Simulation summary

With DFT-r2SCAN, we obtain for Hf3Sr4O10 (I4/mmm, no. 139) a r2SCAN electronic dielectric constant of 3.94. With DFT-r2SCAN, we obtain for TiScFeS4 (Imma, no. 74) a magnetic moment of 0.43 μ_B/atom. With RPBE against the same mixture, we obtain for Hf4Cs2O9 (C2/m, no. 12) (compare: mixture) an E_RPBE(compound) − E_RPBE(competing-phase mixture) of 39 meV per atom. Calculations on U2GdSbO4 (P4/mmm, no. 123) with DFT-r2SCAN yield a magnetic moment of 0.00 μ_B/atom.